Compound  System  Theory  Remark  Thermochemical threshold energy at 0 K [eV]
gas-phase dissociative electron attachment e⁻ + disilazane → NSi2H6 + H⁻  -  B2GP-PLYP-D3(BJ)//ωB97X-D3(BJ)  not checked against measurements  4.12
gas-phase dissociative electron attachment e⁻ + Mo(iPrCp)H → MoH⁻ + iPrCp  -  B2GP-PLYP-D3(BJ)//ωB97X-D3(BJ)  not checked against measurements; a ground state's spin is unsure; spin-contaminated  2.96
the gas-phase dissociative electron attachment e⁻ + InCl2(NEtMe) → InCl2 + NEtMe⁻  -  r²SCAN-D4//ωB97X-D3(BJ)  not checked against measurements  1.59
gas-phase dissociative electron attachment e⁻ + MoO2Et → Mo(O)Et + O⁻  -  PBE0-D3(BJ)//ωB97X-D3(BJ)  not checked against measurements  5.23
dissociative ionization of gaseous AlCl by electron impact to form Al⁺ + Cl + 2 e⁻  -  B2GP-PLYP-D3(BJ)//ωB97X-D3(BJ)  not checked against measurements  11.03
electron-induced heterolytic cleavage WF2Cl2 → WF2Cl⁺ + Cl⁻ in the gas phase  -  CCSD(T)//ωB97X-D3(BJ)  not checked against measurements; a ground state's spin is unsure  8.51
gas-phase DEA reaction WCl3Br + e⁻ → WCl2Br⁻ + Cl  -  CCSD(T)//ωB97X-D3(BJ)  not checked against measurements  1.81
the gas-phase dissociative electron attachment e⁻ + InMe(OSiH3) → InMe + SiH3O⁻  -  B2GP-PLYP-D3(BJ)//ωB97X-D3(BJ)  not checked against measurements  -0.39
gas-phase DEA reaction GeF3Br + e⁻ → GeF3⁻ + Br  -  ωB97M-V//ωB97X-D3(BJ)  not checked against measurements  -0.53
electron-induced heterolytic cleavage AlFCl2 → AlFCl⁺ + Cl⁻ in the gas phase  -  r²SCAN-D4//ωB97X-D3(BJ)  not checked against measurements  9.66
gas-phase dissociative electron attachment e⁻ + GaHMe2 → GaMe2 + H⁻  -  r²SCAN-D4//ωB97X-D3(BJ)  not checked against measurements  2.64
gas-phase dissociative electron attachment e⁻ + MeN=CH2 → CH3NCH⁻ + H  parent molecule: N-methylmethanimine  r²SCAN-D4//ωB97X-D3(BJ)  not checked against measurements  3.54
the gas-phase dissociative ionization e⁻ + BCl2(NH3) → BCl2⁺ + NH3 + 2 e⁻  -  PBE0-D3(BJ)//ωB97X-D3(BJ)  not checked against measurements  8.61
electron-induced heterolytic cleavage SrH2 → SrH⁺ + H⁻ in the gas phase  -  PBE0-D3(BJ)//ωB97X-D3(BJ)  not checked against measurements  6.98
electron-induced heterolytic cleavage F3NO → NF3⁺ + O⁻ in the gas phase  -  PBE0-D3(BJ)//ωB97X-D3(BJ)  not checked against measurements  13.91
gas-phase DEA reaction IrCl(CO) + e⁻ → Ir(CO)⁻ + Cl  -  CCSD(T)//ωB97X-D3(BJ)  not checked against measurements; includes a large, rough spin-orbit shift  1.85